DFT results

the reaction MoCl2* → MoCl* + Cl* on Mo/N-terminated β-Mo2N(001)
functional: optB88-vdW//rev-vdW-DF2
remark: the same calculation in rev-vdW-DF2 missed its lab check
barrier height from the adsorbed reactant to the transition state: 0.67 eV

cubic gallium antimonide, C_Ga, chemical potentials referenced to the elemental phases
functional: hybrid DFT (HSE06)
remark: an unsure finite-size correction; not checked against measurements
E_f(q = -1, EF = E_VBM): 5.52 eV

Pd2NiTe2 [Ibam], r²SCAN geometry, c < a < b setting
functional: r2SCAN+SOC
areal ballistic conductance for transport normal to the (001) plane: 0.386 ×10¹⁵ S/m²
areal ballistic conductance for transport normal to the (100) plane: 0.387 ×10¹⁵ S/m²
areal ballistic conductance for transport normal to the (010) plane: 0.400 ×10¹⁵ S/m²
areal ballistic conductance for transport normal to the (110) plane: 0.407 ×10¹⁵ S/m²
areal ballistic conductance for transport normal to the (101) plane: 0.388 ×10¹⁵ S/m²
areal ballistic conductance for transport normal to the (011) plane: 0.395 ×10¹⁵ S/m²

H_i in amorphous InGaZnO4 with a low mass density of 5.24 g/cm³, independent structural model 3 with 168 atoms
functional: HISS + transition-state theory with r2SCAN prefactors
remark: a learned potential made the glass; the activation energy is too high, to judge by measurements
base-10 logarithm of the defect diffusivity in cm²/s at 100 °C in the +1 charge state: -19.6
base-10 logarithm of the defect diffusivity in cm²/s at 200 °C in the +1 charge state: -15.9
base-10 logarithm of the defect diffusivity in cm²/s at 300 °C in the +1 charge state: -13.5
base-10 logarithm of the defect diffusivity in cm²/s at 400 °C in the +1 charge state: -11.8